Calculated properties

crystal, symmetry, case, functional, remark, result
the gas-phase dissociative ionization e⁻ + HfF4(SMe2) → HfF3(SMe2)⁺ + F + 2 e⁻, -, -, r2SCAN-D4//ωB97X-D3(BJ), not checked against measurements, thermochemical threshold energy at 0 K 12.64 eV
the second transition state in the aqueous cleavage of the Si-N bond of Si(OH)3-NHBH2 (a cluster model of SiBN) by OH⁻, -, "3 further explicit waters, etchant at 1 mol/L, associative path; at this point: Si-N breaks and H transfer", B3LYP-D4/C-PCM, -, Si-N distance (bond to the leaving group) 2.580 Å; magnitude of the imaginary frequency 167 cm-1
rutile SnO2, P42/mnm, "Al on Sn's site next to a vacancy of O, charge +2, spin 1/2, about Cs symmetry, nucleus: Al with 5 O at 1.79 to 2.03 Å, part of the defect, 2.03 Å from the atom with the most spin", DD-PBE0 on HSE06 geometries, the isotropic part lacks core polarization, isotropic ²⁷Al hyperfine coupling a -16.1 MHz; axial ²⁷Al hyperfine coupling b (A∥ = a + 2b) 0.99 MHz
clean Mo(110), -, "reaction Mo(NMe2)4 → C8H23MoN4* + H* (by C-H scission; Mo(NMe2)4 = tetrakis(dimethylamido)molybdenum) at a full inhibitor layer of aniline (bound by aniline → C6H6N* + ½ H2; 2.6 per nm²), 1.54 nm² cell, gas at 10 Pa", transition-state theory on optB88-vdW//r2SCAN+rVV10, "not checked against measurements; an unconfirmed saddle; assumes that the H is carried off; other bonds change too; the inhibitors move aside, over an unknown barrier; with estimated vibrations", "log10 of the net rate per site in s⁻¹, ignoring competing reactions (150 °C) -14.1; log10 of the net rate per site in s⁻¹, ignoring competing reactions (250 °C) -12.4; log10 of the net rate per site in s⁻¹, ignoring competing reactions (350 °C) -11.3"
AlN(0001) with 0.75 ML NH2 + 0.25 ML NH3 on the surface Al atoms, -, "reaction N-H* + Mo(NtBu)2(NMe2)2 → N-Mo(NtBu)2(NMe2)* + HNMe2 (Mo(NtBu)2(NMe2)2 = bis(tert-butylimido)bis(dimethylamido)molybdenum), 1.00 nm² cell, gas at 10 Pa", transition-state theory on HSE06-D3(BJ)//r2SCAN+rVV10, r2SCAN+rVV10 missed its lab check on sticking probabilities; a lower path may exist; the polar slab has an unscreened field, log10 of the reaction probability per collision (250 °C) -13.2
porous organosilicate glass (SiCOH) with two methyl groups to three Si (modelled as Si27C18O45H54), -, "one NH3 molecule, at one cell's bottleneck, centred 1.95 Å from the nearest atom of the undisturbed glass, closest contact H to H 2.35 Å", r2SCAN+rVV10, "not checked against measurements; the glass is a bond-switching model; what the saddle joins is unconfirmed; one of the path's saddles is unconfirmed, so the barrier may be too low; a lower path may be missing", "barrier to permeation (highest point of the easiest path through the glass, relative to the free gas) -0.16 eV; barrier to diffusion (highest point of the easiest path through the glass, relative to the lowest site) 0.22 eV; zero-point correction to the barrier to permeation 0.04 eV"
pseudomorphic Zn on V(100), -, -, RPBE, the same calculation in r2SCAN+rVV10 missed its lab check on wetting; the slab's magnetism may be an artefact, "energy per atom to add monolayer 1 from the unstrained bulk metal (negative if it wets) -0.67 eV; energy per atom to add monolayer 2 from the unstrained bulk metal -0.05 eV; energy per atom to add monolayer 3 from the unstrained bulk metal 0.05 eV; change in surface energy from the first monolayer, against the bulk metal -1.18 J/m²; binding energy per atom of the first monolayer against free atoms (positive if bound) 1.41 eV; energy per atom to bury the first monolayer under the substrate's top layer 1.15 eV"
gamma-InSe, #160, phosphorus interstitial (P_{i}), r2SCAN+rVV10 with HSE06 band edges, a lower state may be missing, transition level above valence band (+1/0) 0.27 eV; transition level below conduction band (+1/0) 0.88 eV; transition level above valence band (0/-1) 0.68 eV; transition level below conduction band (0/-1) 0.47 eV
wurtzite AlN doped with 8.33% Lu on the cation sites, -, "(0001) film at +3% biaxial strain, one quasi-random Al44Lu4N48 cell, uniform polarization reversal through the layered hexagonal structure", r2SCAN+rVV10, -, mean travel of the anions relative to the cations 1.032 Å; effective charge of an anion over its travel -3.06 e
zinc blende BAs, -, "substitutional oxygen impurity at the arsenic site (OAs), charge +1, O relaxed off the site, no free-carrier scattering", HSE06 (partly with r2SCAN force constants) + T-matrix and Boltzmann transport, "the same calculation in r2SCAN missed its lab check on dopants that give free carriers; from a small supercell, whose images affect the defect strongly", lattice thermal conductivity at 300 K (1e17 defects/cm³) 1560 W/(m K); lattice thermal conductivity at 300 K (1e18 defects/cm³) 1160 W/(m K); lattice thermal conductivity at 300 K (1e19 defects/cm³) 395 W/(m K); lattice thermal conductivity at 300 K (1e20 defects/cm³) 105 W/(m K)
"Sr2TiO4:Ca (Ruddlesden-Popper structure, 1 Ca in place of Sr per 4 f.u.)", -, "stress-free, space group Cm, the ideal Ruddlesden-Popper cell's axes a ≤ b, single domain at 0 K and fixed strain", DFT (PBEsol), "the same calculation in r2SCAN+rVV10 missed its lab check; the cell is polar, so this may be a frozen ferroelectric's response", permittivity between fields of ±1 MV/cm (along a) 79.6; polarization induced by 1 MV/cm (along a) 6.96 μC/cm²; energy density stored at 1 MV/cm (along a) 3.37 J/cm³
solution-phase reaction H2O2 + SiH2(SiH3)2 → H2O + SiH(OH)(SiH3)2 (solvent: water), -, "undissociated molecules at 1 mol/L in pure water, no explicit solvent", PBE0-D3(BJ)/SMD//B3LYP-D4, checked against only a few measurements, Gibbs energy of reaction at 25 °C -393.0 kJ/mol
clean W(110), -, "reaction HfCl4 → HfCl3* + Cl* at a full inhibitor layer of pentanenitrile (bound by BuCN → C5H8N* + ½ H2; 2.7 per nm²), 1.48 nm² cell", r2SCAN+rVV10, not checked against measurements, reaction energy (from the separated reactants to the adsorbed products) -1.07 eV
the gas-phase oxidative addition Ru(C2H5)Cp(CO) + Si2H6 → Ru(C2H5)(SiH3)2Cp(CO), -, -, ωB97M-V//ωB97X-D3(BJ), this method missed its lab check on transition metals' reaction enthalpies; the bond is only partly broken in the product, reaction enthalpy at 298 K -121.0 kJ/mol; Gibbs energy of reaction at 100 °C and 1 bar -52.5 kJ/mol; Gibbs energy of reaction at 200 °C and 1 bar -33.8 kJ/mol; Gibbs energy of reaction at 300 °C and 1 bar -15.3 kJ/mol; Gibbs energy of reaction at 400 °C and 1 bar 3.2 kJ/mol
reaction of [Zn(H2O)6]²⁺ with C2H2O2S²⁻ in water to give [Zn(C2H2O2S)(H2O)4] and 2 H2O, -, "ligand, in any protonation state: thioglycolate", ωB97M-V/SMD//B3LYP-D4 with no outer waters, this method missed its lab check; the method's mean absolute error on like measurements is 8.1 log units, log10 of the binding constant at 25 °C 22.5; standard Gibbs energy of reaction at 25 °C -128.5 kJ/mol
amorphous InGaZnO_x (In/Ga/Zn molar ratio 1/1/2), -, "O atom (bonded to 1 In and 2 Ga; 3.03 Å from the defect) at an O vacancy holding two H (charge 0; as two H on metals; the missing O was bonded to 1 In, 1 Ga and 2 Zn; nearest metals In at 1.9 Å, Zn at 2.4 Å, Zn at 2.4 Å, Ga at 2.7 Å and Zn at 3.4 Å)", HSE06 on r2SCAN geometries, such values missed their lab check; a learned potential made the glass; includes a lasting rearrangement of the glass, quadrupole coupling C_Q of ¹⁷O 5.99 MHz
conversion of the ring species cyclo[CCHCH2CHCHCHCHCH]* to cyclo[CCCH2CHCHCHCHCH]* with release of H* onto Cu(111), -, -, RPBE//rev-vdW-DF2, -, activation barrier from the adsorbed reactant 1.13 eV
alpha-quartz SiO2, P3221, "Al on Si's site next to F on O's site, charge 0, C1 symmetry, atom: the defect's Al, with 3 O and 1 F as neighbours", PBEsol at r2SCAN's lattice, -, "single-atom (Einstein) wavenumber (stiffest axis, with all other atoms held) 637 cm-1"
gas-phase ion-pair formation e⁻ + CuCp(OH) → CuCp⁺ + OH⁻ + e⁻, -, -, ωB97M-V//ωB97X-D3(BJ), not checked against measurements; the double hybrid and the other functionals disagree, thermochemical threshold energy at 0 K 8.64 eV
diamond cubic Si, Fd-3m, "vacancy of Si next to interstitial F, net spin 1 μB at charge 0 and 2 μB at charge -1", r2SCAN meta-GGA, the spin is unsure, mass-weighted displacement ΔQ between the charge states (0/-1) 2.77 amu^½ Å; largest displacement of an atom between the charge states (0/-1) 0.23 Å
"NH2/NH-terminated β-Si3N4(0001) (6.0 NH2 nm⁻², 6.0 NH nm⁻²)", -, "band of the free N-H stretch of weakly hydrogen-bonded NH2 bonded to Si (one mode per cell) at the reacting site after the step N-HfCl3* + NH3 → N-HfCl2(NH2)* + HCl (earlier: HfCl4 binds at N-H and loses Cl as HCl), 1.5 nm² cell", r2SCAN+rVV10, not checked against measurements; the product may have lower forms, "infrared intensity (per cell, field normal to the surface) 0.8 km/mol"
ferroelectric orthorhombic HfO2, -, substitutional sodium impurity at the hafnium site (NaHf), r2SCAN meta-GGA, -, "distance from the Na atom to its nearest neighbour, O (charge -1) 2.07 Å; displacement of the Na atom from the lattice site (charge -1) 0.24 Å; distance from the Na atom to its nearest neighbour, O (charge -2) 2.18 Å; displacement of the Na atom from the lattice site (charge -2) 0.07 Å"
Si-Si bond oxidation by H2O2 in water (silicon cluster model Si(SiH3)F2-SiH3), -, "3 further explicit waters, etchant at 1 mol/L, multistep oxidation", DLPNO-CCSD(T)/CBS//B3LYP-D4 plus ωB97M-V/SMD solvation, this method missed its lab check, "Gibbs energy barrier at 25 °C (largest rise from the reactants or any minimum reached first) 70.3 kJ/mol; log10 of the Eyring rate per bond in s⁻¹ (25 °C, 1 mol/L of etchant) 0.5"
"p(2×2)-O/Ir(111) (0.25 ML, fcc hollow)", -, "Mg atom (bonded to 6 C, and to O and Ir of the surface) of intact adsorbed MgCp2, coverage 0.98 per nm²", r2SCAN+rVV10, "partly dissociated, with a bond stretched by over 18%", shortest bond length Mg-C 2.39 Å; longest bond length Mg-C 2.50 Å; bond length Mg-O (to the surface) 1.99 Å; bond length Mg-Ir (to the surface) 2.64 Å; height above the adsorbate-free surface's top heavy atom 1.3 Å
bare C54-TiSi2(001), -, "C atom (in C3H9Si; bonded to 3 H and Si; one of 2 alike) of reacted SiMe3Cl (split into C3H9Si (on Si and Ti) and Cl (on Ti)), coverage 0.64 per nm²", PBEsol ΔSCF on r2SCAN+rVV10 geometries, "not checked against measurements; the thin slab distorts; the surface is metastable, as it has a lower form; other products may be lower", "core-level C 1s binding-energy shift (relative to C bonded to 3 H and Si in gaseous SiMe3Cl, after adding the adsorbate-free surface's work function) -1.96 eV"
reaction RhCl(OH)(g) + e⁻ → RhCl(g) + OH⁺(g) + 2e⁻, -, -, r2SCAN-D4//ωB97X-D3(BJ), not checked against measurements, thermochemical threshold energy at 0 K 16.20 eV
diamond-cubic Ge, -, substitutional tellurium atom (TeGe), HSE06 hybrid DFT, an unsure finite-size correction; this method missed its lab check on levels, zero phonon line (hole capture at charge +1) 0.53 eV; relaxation energy (hole capture at charge +1) 0.14 eV; mean phonon energy (hole capture at charge +1) 25 meV; lower bound on the Huang Rhys factor (hole capture at charge +1) 5.4; classical barrier to nonradiative capture (hole capture at charge +1) 0.29 eV; emission peak if radiative (hole capture at charge +1) 0.40 eV
gas-phase abstraction from RuF5 by SiCl3 to form RuF4 and SiCl3F, -, -, CCSD(T)//ωB97X-D3(BJ), the same calculation in ωB97M-V missed its lab check on transition metals' reaction enthalpies, reaction enthalpy at 298 K -416.3 kJ/mol
Cr adatom on a free-standing 1H-MoSe2 monolayer containing a single top-layer Se vacancy, -, where it lands from above, r2SCAN+rVV10, this method missed its lab check, height above the sheet's mid-plane 2.02 Å
amorphous InGaZnO4, -, "Ga atom (bonded to 5 O; 3.60 Å from the defect) at an O vacancy (charge 0; the missing O was bonded to 1 In, 1 Ga and 2 Zn; nearest metals Ga at 1.5 Å, Zn at 1.7 Å, In at 2.3 Å, Zn at 2.6 Å and Zn at 3.3 Å)", r2SCAN meta-GGA, such values missed their lab check; a learned potential made the glass, quadrupole coupling C_Q of ⁷¹Ga 15.4 MHz; field-gradient asymmetry η 0.55
alpha-ThSi2-type LaSi2, -, "averaged over orientations, single crystal with fully diffuse surfaces", PBEsol + a Boltzmann size-effect model, not checked against measurements; its bulk resistivity comes from a calculation that missed its lab check, thin-film resistivity at 295 K (5 nm thick) 32.1 μΩ cm; thin-film resistivity at 295 K (10 nm thick) 26.0 μΩ cm; thin-film resistivity at 295 K (20 nm thick) 22.9 μΩ cm; thin-film resistivity at 295 K (50 nm thick) 21.1 μΩ cm
zinc blende AlN with Zn on 12.5% of the cation sites and Zr on 12.5% of the cation sites, -, "stress-free, one quasi-random Al36Zn6Zr6N48 cell", r2SCAN+rVV10, -, effective coordination number of N 3.9; mean bond length of N 1.926 Å